DFT results

transition-state theory on rev-vdW-DF2//r2SCAN+rVV10 (no better than guessing on published processes) run on Si(100)-(2×1), with one NH2 and one H on each dimer, and every NH2 on the same side of the row versus amorphous SiO2 with 4.1 OH per nm², initial uptake of HfCl4 with no inhibitor, at 10 Pa precursor (remark: this method missed its lab check on sticking probabilities; first steps on ideal surfaces, not a film's selectivity; one patch of a glass that a learned potential made; the limits are for a further step that takes 1 s or no time; the slab has a lower form; this approach missed its lab check on selectivity; uptake on nitrided Si is rough) finished: lower-bound log10 rate selectivity, uptake on nitrided Si over uptake on SiO2, at 150 °C = -2.1, upper limit on the log10 ratio of the uptake rate on nitrided Si to that on SiO2 at 150 °C = 0.1